{"formula": "bare (110) surface of rutile GeO2", "case": "etch step *GeCl2 + HCl(g) → *GeCl2-Cl + H (on 1 O) (HCl splitting its H-Cl bond; once the site has reacted with 2 HCl), in-plane cell area of 1.07 nm²", "xc": "HSE06-D3(BJ)//r2SCAN+rVV10", "remark": "not checked against measurements; an adsorbed atom ends beneath the surface; other bonds change too; sensitive to the slab's thickness", "energy of the same dissociation (from the separated reactants to its lowest product found, which may be bonded otherwise than in the equation) [eV]": -1.11}